{"formula": "In3PAs2", "sg": "Imm2", "case": "(100) surface, 6.4 Å film", "xc": "DFT (LDA)", "conduction band minimum below the vacuum level [eV]": 4.65}
{"formula": "Li₂KAsBr₆(112̄0) slab", "sg": "R3̄", "case": "13.4 Å film", "xc": "TASK", "conduction band minimum below the vacuum level [eV]": 3.62}
{"formula": "calcium fluorotitanate (CaTiF₆)", "sg": "Fm3̄m", "case": "(001) surface plane, 4.1 Å film", "xc": "DFT (LDA)", "conduction band minimum below the vacuum level [eV]": 4.26}
{"formula": "antimony(III) selenide (Sb₂Se₃)", "sg": "P2₁/m", "case": "(010) surface plane, 8.0 Å film", "xc": "DFT (LDA)", "conduction band minimum below the vacuum level [eV]": 4.20, "experimental value": "Sb2Se3 (Pnma): electron affinity = 4.15 eV"}
{"formula": "SrCaNI", "sg": "R-3m", "case": "(11-20) surface, 3.9 Å film", "xc": "PBEsol+D3(BJ)", "conduction band minimum below the vacuum level [eV]": 1.00}
{"formula": "KCsS(100) slab", "sg": "P4/nmm", "case": "7.6 Å film", "xc": "DFT (LDA)", "conduction band minimum below the vacuum level [eV]": 1.67}
{"formula": "Cs2Li3Br5", "sg": "C2/m", "case": "(010) surface, 6.5 Å film", "xc": "DFT-PBEsol", "conduction band minimum below the vacuum level [eV]": 1.66}
{"formula": "monoclinic HfO2", "sg": "P21/c", "case": "(100) surface, 10.0 Å film", "xc": "sX-LDA", "conduction band minimum below the vacuum level [eV]": 3.78, "experimental value": "HfO2 (phase not stated): electron affinity = 2.7 eV"}
{"formula": "TlIO4", "sg": "I41/a", "case": "(001) surface, 12.6 Å film", "xc": "DFT (LDA)", "conduction band minimum below the vacuum level [eV]": 4.88}
{"formula": "PH4I", "sg": "P4/nmm", "case": "sheet, 2 layers", "xc": "TASK", "conduction band minimum below the vacuum level [eV]": 2.42}
{"formula": "PbBa₂F₆(100) slab", "sg": "Immm", "case": "6.4 Å film", "xc": "DFT (LDA)", "conduction band minimum below the vacuum level [eV]": 0.93}
{"formula": "Cd2Zn2S3Te", "sg": "R3m", "case": "(11-20) surface, 4.0 Å film", "xc": "DFT-r2SCAN", "conduction band minimum below the vacuum level [eV]": 3.31}